Computed values

LAK on r2SCAN geometries gives an In atom (bonded to 6 O at 2.06 to 2.29 Å) in amorphous 3:2:1 indium-gallium-zinc oxide (melt-quench model no. 7, without defects) (remark: such values missed their lab check, which had only other elements; a learned potential made the glass) a ¹¹⁵In nuclear quadrupole coupling constant (C_Q) of -172 MHz. r2SCAN with semicore states predicts that an In atom (bonded to 6 O at 2.14 to 2.45 Å) in glassy In2O3 (melt-quench model no. 5, without defects) (remark: such values missed their lab check, which had only other elements; a learned potential made the glass) has a ¹¹⁵In nuclear quadrupole coupling constant (C_Q) of 275 MHz.